crystal & symmetry & case & method & remark & result \\
\hline
amorphous InGaZnO4 of low density (4.75 g/cm³) & - & O atom (bonded to 1 In, 1 Ga and 1 Zn; 2.65 Å from the defect) at an O vacancy (charge 0; the missing O was bonded to 1 In, 1 Ga and 1 Zn; nearest metals In at 1.6 Å, Ga at 1.7 Å, Zn at 1.8 Å, In at 3.7 Å and Zn at 4.0 Å) & r²SCAN & such values missed their lab check; a learned potential made the glass & quadrupole coupling C_Q of ¹⁷O 5.45 MHz; field-gradient asymmetry η 0.16 \\
a-Al₂O₃ (7.2 OH/nm²) & - & MoCl5 adsorbed on a full inhibitor layer of phenol (bound by phenol + OH* → C6H5O* + H2O; 3.6 per nm²), A = 1.11 nm², P = 10 Pa & transition-state theory on HSE06-D3(BJ)//r2SCAN+rVV10 & not checked against measurements; one patch of a glass that a learned potential made; the slab has a lower form; with estimated vibrations & log10 of the equilibrium fractional coverage by the intact molecule, ignoring reactions (400 °C) -7.8 \\
ordered PtCd₀.₅Zn₀.₅ & No. 123 & cell and coordinates from the r²SCAN meta-GGA & r2SCAN + Boltzmann transport with a constant mean free path & this method missed its lab check & ordinary weak-field Hall coefficient at 295 K (negative if electron-like) (field along a) 0.243 ×10⁻¹⁰ m³/C; ordinary weak-field Hall coefficient at 295 K (negative if electron-like) (field along c) 3.90 ×10⁻¹⁰ m³/C; ordinary weak-field Hall coefficient at 295 K (negative if electron-like) (averaged over directions) 1.46 ×10⁻¹⁰ m³/C \\
ordered In₀.₁₂₅Al₀.₈₇₅N & No. 8 & Be at the In position, ordered alloy, chemical potentials referenced to the elemental phases & rev-vdW-DF2 with HSE06 band edges & not checked against measurements & formation energy with Fermi level in mid gap -2.04 eV; most stable charge with Fermi level in mid gap -1 e \\
the reaction MoBr* → Mo* + Br* on Mo(321) & - & - & harmonic transition-state theory on optB88-vdW//rev-vdW-DF2 & the same calculation in rev-vdW-DF2 missed its lab check on barriers; no saddle, as the path falls straight to the products & log10 of the forward rate constant in s⁻¹ (200 °C) 11.6; log10 of the forward rate constant in s⁻¹ (300 °C) 11.7; log10 of the forward rate constant in s⁻¹ (400 °C) 11.8; log10 of the backward rate constant in s⁻¹ (300 °C, per site at unit coverages) 11.3 \\
Mo₆SbS₈ & No. 148 & cell and coordinates from the r²SCAN meta-GGA & LAK + Boltzmann transport with a constant relaxation time & the same calculation in r2SCAN missed its lab check on Hall coefficients for a constant mean free path; a component's sign depends on the scattering that is assumed; so anisotropic that a polycrystal's value can lie far from the mean & ordinary weak-field Hall coefficient at 295 K (negative if electron-like) (field along a) 3.30 ×10⁻¹⁰ m³/C; ordinary weak-field Hall coefficient at 295 K (negative if electron-like) (field along c) -3.04 ×10⁻¹⁰ m³/C; ordinary weak-field Hall coefficient at 295 K (negative if electron-like) (averaged over directions) 1.19 ×10⁻¹⁰ m³/C \\
wurtzite GaN & - & (0001) film at 0% biaxial strain & LDA & not checked against measurements & lattice constant a 3.153 Å; lattice constant c 5.141 Å \\
Rh(111) (clean surface) & - & Cl atom (bonded to Si; one of 2 alike) of intact adsorbed Si2Cl6, 1.01 nm⁻² coverage & r2SCAN+rVV10 & at best metastable, as a reacted form is lower & bond length Cl-Si 2.06 Å; height above the adsorbate-free surface's top heavy atom 5.2 Å \\
amorphous Ta2O5 with 4.7 OH per nm² & - & band of the O-H stretch of OH bonded to two Ta (the lower in wavenumber of 2 such; one mode per cell), 1.3 nm² cell & r2SCAN+rVV10 & one small patch, and a learned potential made the glass & mean length of the stretching bonds 0.966 Å; Cartesian force constant between the bond's two atoms (along the bond) 47.4 eV/Å² \\
amorphous In-Ga-Zn-O (In:Ga:Zn = 2:1:1) & - & In atom (bonded to 6 O; 3.56 Å from the defect) at an O vacancy holding one H (charge -1; as H on metal; the missing O was bonded to 3 In and 1 Zn; nearest metals Zn at 1.8 Å, In at 2.2 Å, In at 2.7 Å, In at 2.8 Å and In at 3.4 Å) & r²SCAN & not checked against measurements; a learned potential made the glass; it may ionize in a larger cell; metals trap two of the electrons, and in HSE06 such forms are almost never as stable as charge +1; without the cell's charged background, about 0.2 eV higher per unit of positive charge; with the core hole its sign may differ & initial-state In 1s binding-energy shift (relative to its element's mean in the defect-free film) -0.48 eV; initial-state In 1s binding-energy shift (relative to the same atom without the defect) -0.04 eV \\
Ge-Ge bond cleavage in GeH(OH)₂-GeH₃ (a cluster model of germanium) by HF₂⁻ in aqueous solution & - & 3 extra explicit H2O, [etchant] = 1 M, associative pathway & B3LYP-D4/C-PCM & this method missed its lab check; ωB97M-V's barriers for Ge and SiGe are far above those from measured etch rates & Gibbs energy rise at 25 °C (between the two points that set ωB97M-V's barrier) 138.3 kJ/mol \\
N3≡Ga• dangling bond near the SiO₂/Al₀.₂₅Ga₀.₇₅N polar-face interfaces & - & 0.6 Å into the Al0.25Ga0.75N from interface 1, the metal face, (0001), of Al0.25Ga0.75N against SiO2, total charge 0, reaction: Ga• + HCl → Ga-Cl + H & r²SCAN & one path at one site in one model; the released atom ends up bonded, not free; an end point may not be fully relaxed; may include a change elsewhere in the stack; the path dips below its start; not checked against measurements & reaction energy (final less initial state) -0.54 eV \\
gaseous Ti(C5Me5)(OMe) & - & name: methoxo(pentamethylcyclopentadienyl)titanium & B2GP-PLYP-D3(BJ)//ωB97X-D3(BJ) & the singlet is spin-contaminated, so the true gap is probably about twice this & electronic energy of the singlet relative to the triplet 0.36 eV \\
fluorinated (1̄11) facet of m-HfO₂ carrying 18.3 F per square nanometre & - & ligand transfer F* + BCl3 → Cl* + BFCl2, which hands Cl to a top Hf atom (originally bonded to 5 F and 3 O; already with 1 Cl in place of as many F), 1.31 nm^2 surface supercell & rev-vdW-DF2//r2SCAN+rVV10 & not checked against measurements; a surface atom is also pulled from its site; the starting surface has a lower form; the surface is metastable, as it has a lower form & reaction energy (from the separated reactants to the separated products) 0.02 eV; reaction energy (from the separated reactants to the adsorbed products, before desorption) -0.34 eV; desorption energy of the gaseous product 0.37 eV \\
the gas-phase ion-pair formation e⁻ + GaMe2(OAc) → GaMe2⁺ + OAc⁻ + e⁻ & - & - & PBE0-D3(BJ)//ωB97X-D3(BJ) & not checked against measurements & thermochemical threshold energy at 0 K 7.68 eV \\
(111)-stacked superlattice of perovskite-structured SrTiO₃ and LaAlO₃ & - & 3/1 cation monolayers per period, unstressed, P1 phase, a ≤ b ≤ c in pseudocubic notation & r2SCAN+rVV10 & not checked against measurements & lattice constant a 3.862 Å; lattice constant b 3.865 Å; lattice constant c 3.872 Å; volume per formula unit 57.80 Å³; mean bond angle at the anions that join octahedra 171.4 degrees; largest deviation of a cell angle from 90° 0.1 degrees \\